Hf2NbWC4(010) slab in C2/m, film thickness 6.3 Å by DFT-PBEsol → surface energy 3.40 J/m2
CoAuIn(11-20) slab in P3m1, film thickness 4.4 Å by PBEsol+SOC → surface energy 0.86 J/m2
Sc2RhZn(110) slab in Fm-3m, film thickness 9.2 Å by WC (remark: doubtful: it includes the strain energy of another functional's geometry) → surface energy 1.49 J/m2
LaYRuCu(110) slab in F-43m, film thickness 9.8 Å by HSEsol+SOC (remark: doubtful: it includes the strain energy of another functional's geometry) → surface energy 1.05 J/m2
Sc2TiAs3(110) slab in I4/mmm, film thickness 5.3 Å by WC (remark: doubtful: it includes the strain energy of another functional's geometry) → surface energy 0.78 J/m2
MnFe7(100) slab in Cmmm, film thickness 5.6 Å by MACE-MPA-0 (machine-learned potential) → surface energy 2.56 J/m2
CaY4Pt5(101) slab in P4/mmm, film thickness 13.5 Å by DFT-PBEsol → surface energy 1.63 J/m2
In2AlAsSb2(100) slab in I-4m2, film thickness 8.8 Å by PBEsol+D3(BJ) (remark: doubtful: it includes the strain energy of another functional's geometry) → surface energy 0.77 J/m2